First-principles data

crystal & symmetry & system & method & remark & result \\
\hline
CeAl2 & Fd-3m & neutral Al-on-Ce antisite, 24-atom cell, Al-rich & PET-OMat-S (machine-learned potential) & - & defect formation energy 0.2 eV \\
rhombohedral GaAl3Sb4 & R3m & (11-20)-oriented surface, 4.4 Å thick layer & DFT (LDA) & doubtful: it includes the strain energy of another functional's geometry & surface energy γ 0.6 J/m² \\
cubic perovskite strontium zirconium trioxide & - & vanadium replacing Zr, sublattice concentration 1/8 & DFT-PBE & - & total spin magnetic moment of the cell 1 μ_B; highest spin moment of any atom 0.769 μ_B \\
monoclinic PdSeS & P21/c & - & DFT-PBEsol & - & mean bond length at the Pd site for 4-fold coordination 2.379 Å \\
β-Si3N4 & P63/m & Sb substituting for Si, 1 in 12 & vdW-DF-C09 & doubtful & total spin magnetic moment of the cell 0.500 μ_B; highest spin moment of any atom 0.135 μ_B \\
rhombohedral Cd2AsCl & R3m & - & PET-OMat-S (machine-learned potential) & - & lowest optical phonon frequency at Γ (imaginary shown as negative) 26.35 1/cm \\
orthorhombic SrCaGe & Pnma & (001)-oriented surface, 13.8 Å thick layer & DFT-PBE & - & electron affinity χ 2.4 eV \\
tetragonal Zn2SeS & P-4m2 & - & DFT (LDA) & - & crystal density 4.985 g/cm³; mean NN distance 2.336 Å; mean bond length at the S site for 4-fold coordination 2.315 Å; mean bond length at the Se site for 4-fold coordination 2.398 Å \\